{"compound": "hexagonal LaCu2Ga3", "space_group": "P6/mmm, No. 191", "system": "-1.6% biaxial strain in the (10-10) plane", "method": "DFT (PBEsol)", "minimum optical phonon frequency ω_min at the Γ point (imaginary modes negative) [cm^-1]": 78.92}